First-principles data

When AlGaIn₂P₃Sb [No. 8] is calculated with PET-OMAD-S (machine-learned potential), the longitudinal sound speed in the polycrystalline material is 4.782 km s⁻¹, the v_t (polycrystal) is 2.584 km s⁻¹ and the Debye temperature from elastic constants is 294.7 K.
We ran r²SCAN on Cs₃RbTe₂ [No. 115] (+1.5% biaxial (001) strain at constant perpendicular cell length) and found that its total energy per atom referenced to zero strain is 2.015 meV per atom and its avg. in-plane stress (+ = tension) is 0.359 GPa.
When AgAl₂Zr [No. 123] is calculated with HSE06, the bulk modulus K is 110 GPa.
We ran MACE-MPA-0 (machine-learned potential) on GaHfPt [No. 194] and found that its E_form is -0.91 eV atom⁻¹.
We ran GFN1-xTB (tight binding) on GeSi [No. 38] and found that its volume is 23.1 A^3/atom.
We ran MVS on BaISe [No. 71] and found that its m_e* is 0.94 m₀.
We ran MACE-MPA-0 (machine-learned potential) on Ti6Mn3Tl2In [Cmmm] and found that its bulk modulus K is 94 GPa.
We ran PET-MAD-S 1.6 (machine-learned potential) on Al₃As₄In [No. 215] (uniaxial strain ε = -0.8% along [001]) and found that its total energy per atom referenced to zero strain is 0.234 meV per atom and its longitudinal stress in uniaxial tension (+) or compression (−) is -0.442 GPa.